Calculated properties

tetragonal RuYLa₂Ca [P4/mmm, #123] (cell parameters taken from SrLa₂YRu) was studied in TPSS, where its mean density of states in a window of roughly ±0.2 eV centred on E_F equals 1.058 states/eV per atom.
Within WC, tetragonal Zn₂AuMgSe₄ [I4̄2m, #121] is found to have a mean density of states in a window of roughly ±0.2 eV centred on E_F of 0.584 states/eV per atom.